Simulation summary

Calculations on CaSiO2S (space group P4mm) with PBEsol yield an electron effective mass of 0.31 m0.
Calculations on GaZn2LiSe4 (space group I-42m) with vdW-DF2 yield an electron effective mass of 0.12 m0.
Calculations on WZnN2 (space group P63/mmc) with r²SCAN yield an electron effective mass of 0.46 m0.
Calculations on Cd3Mg3S2Se4 (space group P-3m1) with PBEsol yield an electron effective mass of 0.27 m0.
Calculations on ZnLiSH (space group R-3m) with MS0 yield an electron effective mass of 0.81 m0.
With r²SCAN, we obtain for Li4Zn4As3P (space group Cm) an electron effective mass of 0.16 m0.
With LAK, we obtain for RhAgCs2H6 (space group P-3m1) (remark: doubtful) an electron effective mass of 0.84 m0.
With vdW-DF-cx, we obtain for PbLaKSeTe2 (space group Cmcm) an electron effective mass of 1.43 m0.
Calculations on LiMgTeI (space group P3m1) with HSE06 yield an electron effective mass of 0.21 m0.
With mTASK, we obtain for Cs3YNb2O8 (space group P-3m1) an electron effective mass of 1.13 m0.
Calculations on PbBaSO6 (space group P312) with TASK yield an electron effective mass of 0.62 m0.
Calculations on ScZn3InO6 (space group R3m) with PBEsol yield an electron effective mass of 0.22 m0.
With r²SCAN, we obtain for strontium pyrotantalate (space group C2/m) (remark: doubtful) an electron effective mass of 2.10 m0.
With r²SCAN, we obtain for CdMgO2 (space group R3m) an electron effective mass of 0.24 m0.
With PBEsol, we obtain for IrZrLiSi (space group F-43m) an electron effective mass of 0.44 m0.
Calculations on lanthanum lutetium oxide (space group P-6m2) with HSE06 yield an electron effective mass of 0.51 m0.